Calculated properties

* beta-Ga2O3 in C2/m, As on O's site, charge 0, spin 1/2, on the O site with 3 Ga at a mean 1.91 Å, about Cs symmetry, nucleus: O with 3 Ga at 1.84 to 1.96 Å, 3.2 Å from the atom with the most spin, mean of 2 alike: HSE06 hybrid DFT (remark: this charge is never the stable one) l = 1 component of the spin population in the atom's PAW sphere 0.019 electrons
* diamond-cubic germanium in Fd-3m, No. 227, O_i-O_i, at the measured lattice, charge 0, atom: O with 2 Ge at 1.79 to 1.82 Å, part of the defect: r²SCAN ΔSCF (remark: such values missed their lab check; one k-point can split like atoms by about 0.3 eV) O 1s core-level binding energy shift relative to interstitial O in charge state 0 0.00 eV, initial-state term of ΔEB(O 1s) (reference: interstitial O, defect charge 0) -0.03 eV, final-state component of the O 1s CLS (vs. O_i with q = 0) 0.03 eV